DFT results

orthorhombic zinc metasilicate in Imm2, #44 | SevenNet-0 (machine-learned potential) | ΔEf: -2.07 eV/atom [measured: ZnSiO3 (phase not stated): formation enthalpy -1260 kJ/mol (298 K)]
rhombohedral Al₂PAs in R3m, #160, at p = 4 GPa | DFT (PBEsol) | cell volume per atom: 20.7 Å3/atom
HfZrO4 in Pc | HSE06@PBE | computed smallest direct gap: 5.757 eV
cubic ScGe₂TaO₆ in Fm-3m, #225, at p = 1.5 GPa | DFT (PBE) | computed smallest direct gap: 1.633 eV